At the PBE level, CdZnSSe (Pmm2) (+0.8% biaxial strain parallel to (001)) shows a first-shell S bond distance (max.) of 2.571 Å and a perpendicular strain ε⊥ along the (001) normal of -1.002 %.

According to rev-vdW-DF2, CrSBr (Pmmn) ([001] axis strained uniaxially by +0.8%) has a first-shell S bond distance (max.) of 2.392 Å and a mean ε_trans of -0.074 %.